Calculated properties

| Formula | Space group | Method | Bulk modulus [GPa] |
|---|---|---|---|
| CoPt₃ | I4/mmm | MEAM (force field) | 256 |
| Mg₂Hf₂Pt₄Sb₃As | C2 | PET-OMAD-S (machine-learned potential) | 113 |
| La₃AuZn₂ | P4/mmm | PBEsol | 59 |
| Co₂Hf₃Ge₄ | C2/m | PET-OMat-S (machine-learned potential) | 142 |
| ordered Zr₀.₅Ti₀.₅Ag₄ | C2/m | EAM (force field) | 94 |
| Sn3S4Se2 | R3 | rVV10 | 36 |
| SrAgVTe₃ | P2₁/m | PBEsol | 43 |
| SrPd₄In₆ | I4̄2m | PET-OMat-S (machine-learned potential) | 72 |
| Ta₂W₅ | R3̄m | PBEsol | 289 |
| BaSr₂Fe₂SnO₉ | P3̄m1 | PBEsol | 149 |
| Zr₄Co | Ibam | PBEsol | 104 |
| Co₈Pt₃ | C2/m | PBEsol | 246 |
| BaAg₂Al₂ | P4/nmm | PET-OMat-S (machine-learned potential) | 49 |
| SrMgAu | Pnma | PET-OMat-S (machine-learned potential) | 40 |
| ordered GaP₀.₅As₀.₅ | Pmc2₁ | r2SCAN | 80 |
| MnNi₂ | I4₁/amd | PBEsol | 192 |
| Pt₂Pd₈Sn | C2/m | MACE-MPA-0 (machine-learned potential) | 168 |
| Sr₂YAgSe₄ | P2/m | HSE06 | 52 |
| Y₄BSeS₂ | Cmmm | HSE06 | 88 |
| Pt₅Ag₃ | Cmmm | PBEsol | 214 |
| Pd8Au2Te | C2/m | PBEsol | 185 |
| Hf2Zr2Ti3N7 | R3m | PET-OMat-S (machine-learned potential) | 248 |
| PtAlIn₃Ga | I2₁2₁2₁ | MACE-MPA-0 (machine-learned potential) | 59 |
| chalcopyrite CdSiSb₂ | - | PBEsol | 52 |
| Zr₈Ga₃Co | P422 | r2SCAN | 114 |
| Ti2PtCuAl2 | P-6m2 | PBEsol | 152 |
| CaHgBr₂ | R3̄m | PBEsol | 8 |
| Ti9AlGa5 | Cm | PET-OMat-S (machine-learned potential) | 114 |
| Hf₅TiTe₆ | P6̄2m | PET-OMat-S (machine-learned potential) | 102 |
| Sr₂CuO₂ClBr | I4mm | PBEsol | 47 |
| Al₂SiS | I4̄2d | PBEsol | 69 |
| Ca₂Fe₂O₄BrCl | Cm | CHGNet 0.3.0 (machine-learned potential) | 49 |